1. trigonal Si₂S₃ [P3̄1m, no. 162]: HSE06 hybrid DFT computed band gap 0.00 eV
2. hexagonal Ge₄SiC₃ [P6̄m2, no. 187]: HSE06 hybrid DFT computed band gap 0.67 eV
3. cubic Zr-Ag-Zn compound ZrAgZn₂ [Fm3̄m, no. 225]: DFT (PBEsol) computed band gap 0.00 eV
4. tetragonal Hf-Mo compound Hf₈Mo [I4/mmm, no. 139], keeping the Ta₈Mo lattice: vdW-DF-C09 computed band gap 0.00 eV
5. triclinic C₁₅H₁₀O₂ [P1̄, no. 2], at p = 0.5 GPa: GW (G₀W₀@r2SCAN) computed band gap 3.49 eV
6. scheelite-type BaMoO₄, +3% strain along [100], no Poisson relaxation: HSE06 hybrid DFT computed band gap 5.66 eV; vs experiment: unstrained BaMoO4 (scheelite, I41/a): optical gap = 4.5 eV (powder, ball-milled 5 h at 500 rpm, crystallite size 24 nm, UV-Vis absorption)
7. cubic zirconium phosphide (ZrP₁₂) [Fm3̄m, no. 225]: HSE06 hybrid DFT computed band gap 0.00 eV
8. tetragonal Fe-Pb compound Fe₅Pb [P4/mmm, no. 123], non-spin-polarized: PBEsol+SOC computed band gap 0.00 eV
9. orthorhombic C₂H₆Br₅SeTa [Cmc2₁, no. 36], at p = 1 GPa: HSE06+D3(BJ) computed band gap 2.80 eV
10. orthorhombic V-Fe-Ir compound V₂FeIr₃ [Cmmm, no. 65]: r2SCAN+rVV10 (remark: doubtful) computed band gap 0.00 eV
11. cubic Ni₂GeS₄ [Fd3̄m, no. 227]: DFT (PBEsol) computed band gap 0.00 eV
12. trigonal Hf₃Mo₂Se₉Te [P3m1, no. 156]: r2SCAN meta-GGA computed band gap 0.00 eV
13. hexagonal Na₂Ag₂GeSn [P6̄m2, no. 187]: DFT (PBEsol) computed band gap 0.00 eV
14. trigonal TaSiGe [P3₁12, no. 151], ε_[0001] = -2.4%, uniaxial: HSE03 computed band gap 0.00 eV; vs experiment: unstrained TaSiGe (phase not stated): band gap = 0 eV (metallic, no gap)
15. orthorhombic Ga₂GeO₅ [Pnnm, no. 58], at p = 10 GPa: HSE06 hybrid DFT computed band gap 4.77 eV
16. monoclinic Ge₄SSe₂Te [P2/m, no. 10], at p = 6 GPa: LAK computed band gap 0.00 eV